## Cu$_{12}$Zn$_{5}$Ga$_{2}$ (C2/m)
r2SCAN results
average Bader volume of Cu: 12.4 Å³
average Bader volume of Zn: 12.3 Å³
average Bader volume of Ga: 14.0 Å³

## Li$_{2}$CoBr$_{4}$ (P2/m)
r²SCAN+U results
energy above the convex hull: 6 meV per atom
crystallographic density D$_{x}$: 4.04 g/cm^3